DFT results

orthorhombic copper germanium sulfide [Imm2]
functional: DFT-r2SCAN
d_max from Cu to its first coordination shell: 2.301 angstrom

chalcostibite copper antimony disulfide, under 2 GPa
functional: DFT-r2SCAN
d_max from Cu to its first coordination shell: 2.292 angstrom
(V − V_0)/V_0: -3.619 %

orthorhombic Sc₃NiCu₂ [Cmmm], +1.5% (001) biaxial strain
functional: DFT-r2SCAN
d_max from Cu to its first coordination shell: 2.836 angstrom
relative change in the (001) interplanar spacing: -1.516 %

AgCuGa2Te3S [Cm], +1.5% biaxial strain in the (001) plane
functional: DFT-r2SCAN
d_max from Cu to its first coordination shell: 2.276 angstrom
relative change in the (001) interplanar spacing: -1.819 %

orthorhombic distrontium cuprate [Immm]
functional: DFT-r2SCAN
d_max from Cu to its first coordination shell: 1.964 angstrom